Simulation summary

silicon (Si) (Fd$\bar{3}$m), Al_i at the core of the vacancy-type Frank partial dislocation, Burgers vector 1/3⟨111⟩, line along ⟨110⟩, fault plane (111), core structure: 5/7 ring, with every atom fourfold, one defect per 15.4 Å of line by HSE06 on r2SCAN geometries (remark: not checked against measurements) → thermodynamically stable defect charge state at the core, midgap Fermi level 0.00 e, lowest-formation-energy charge state in the bulk crystal, E$_{F}$ at midgap 1 e, (+1/0) transition level above the bulk valence band maximum for the defect at the dislocation core 0.48 eV, (0/-1) transition level above the bulk valence band maximum for the defect at the dislocation core 0.69 eV, bulk defect level (+2/+1) above E$_{v}$ 0.22 eV
a-HfO$_{2}$ (6.7 OH/nm²), reaction O-H* + MoF6 → O-MoF5* + HF (with that O pulled off the surface), 1.19 nm² periodic slab model by optB88-vdW//r2SCAN+rVV10 (remark: r2SCAN+rVV10 missed its lab check on barriers; a higher saddle may lie on the way; a lower path may exist; one patch of a glass that a learned potential made; other bonds change too) → transition-state energy relative to the separated reactants -1.34 eV
amorphous oxide with a metal composition of In:Ga:Zn = 5:1:6, O atom (bonded to 1 In and 2 Zn; to 1 In and 3 Zn without the defect; 2.78 Å from the defect) at interstitial H (charge -1; as H on metal; nearest metals Zn at 1.7 Å, Zn at 1.8 Å, In at 2.6 Å, In at 2.9 Å and Ga at 3.0 Å) by HSE06 on r2SCAN geometries (remark: such values missed their lab check; a learned potential made the glass; usually not the lowest form at this charge; the sign means little, as η is near 1) → NQCC C_Q for ¹⁷O 5.25 MHz
[Co(C$_{3}$H$_{4}$N$_{2}$)(H$_{2}$O)$_{5}$]²⁺ in aqueous solution, octahedral, quartet, ligand bound by 1 ring N, protonated at ring N; ligand, in any protonation state: imidazole by ωB97M-V/SMD//B3LYP-D4 with no outer waters → ligand ring N–Co Wiberg bond order 0.24, Co–O(H2O) WBI 0.15